Simulation summary

crystal	space group	system	theory	result
Ba$_2$Rh$_2$Si$_3$Ge$_3$	C2	-2.25% strain applied along the [001] axis	BEEF-vdW	electronic DOS in a window of about ±0.2 eV centered on the Fermi energy 0.435 states/eV per atom; strain energy 3.757 meV/atom; uniaxial stress (+ tensile, − compressive) -2.472 GPa
InAl$_3$N$_3$As	Pm	at 4 GPa	AM05	electronic DOS in a window of about ±0.2 eV centered on the Fermi energy 0.064 states/eV per atom